- zincblende SiC, substitutional Au impurity at the Si site (AuSi), 3C polytype, charge +2, spin 1/2, about C3v symmetry, nucleus: C with 4 Si at 1.88 to 1.89 Å, 6.38 Å from the atom with the most spin, mean of 3 alike: r2SCAN on HSE06 geometries spin-up minus spin-down electron count in the atom's Voronoi cell 0.018 electrons
- monoclinic HfO2 (P21/c), Ca on Hf's site next to S on O's site, charge +1, spin 1/2, on the O site with 3 Hf at a mean 2.08 Å, about C1 symmetry, nucleus: S with 1 O at 1.64 Å, 2 Hf at 2.50 to 2.60 Å and 1 Ca at 2.68 Å, part of the defect and with the most spin: r2SCAN on HSE06 geometries (remark: this charge is never the stable one) spin-up minus spin-down electron count in the atom's Voronoi cell 0.461 electrons